When the Sc-terminated ScSi(010) surface covered by a layer of H atoms (axes c < a < b, 10.3 H atoms/nm²) is calculated with rev-vdW-DF2 (remark: this method missed its lab check on pure metals), the mean adsorption energy per H atom relative to gaseous ½ H₂, negative if exothermic is -0.14 eV. We ran rev-vdW-DF2 on a layer of atomic H on the Si-terminated ZrSi2(021) surface (axes c < a < b, 9.8 H atoms/nm²) (remark: this method missed its lab check on pure metals) and found that its mean adsorption energy per H atom relative to gaseous ½ H₂, negative if exothermic is -0.19 eV.